Computed values

La₇Mo₇O₃₀ in R3̄ | r2SCAN+DMFT at 600 K with no U on the anions, paramagnetic, at long wavelengths | long-wave refractive index by DMFT: 2.48
Mg₃BiSb₅ in R3m | r2SCAN+rVV10 | net moment: 0.00 μB/atom